First-principles data

Compound; Space group; Theory; ΔHf [eV/atom]
La₄ZnAl₃; P4/mmm, #123; DFT-r2SCAN; -0.4
LaAgSn; Pnma; DFT-r2SCAN; -0.7
Fr2WBr6; Fm-3m; r2SCAN+U+rVV10; -1.3
NdMnB₄; Pbam, #55; DFT-r2SCAN; -0.5
CsRbBeF₄; P2₁/m, #11; DFT-r2SCAN; -3.3
Tl₂RuCl₄F₂; C2/m, #12; r2SCAN+rVV10; -1.4
Fr₂LiLuI₆; Fm3̄m, #225; r2SCAN+rVV10; -1.6
SrCaAl; C2/m; DFT-r2SCAN; -0.2
Cs₂NaGaP₂; Ibam, #72; r2SCAN+rVV10; -0.6
Fr₂LiCrCl₆; P3̄m1, #164; r2SCAN+U+rVV10; -2.0
CoIrZnAl; F4̄3m, #216; DFT-r2SCAN; -0.5
Ca₄PS₂Br; P2/m, #10; DFT-r2SCAN; -2.1
FeSnF₄; C2/c, #15; r2SCAN+U; -2.5
KAc(SO4)2; P-1; DFT-r2SCAN; -2.3
Ba₃Ag₃Zn; C2/m, #12; DFT-r2SCAN; -0.3
SrY₂Ge₂; P4/mbm, #127; DFT-r2SCAN; -0.7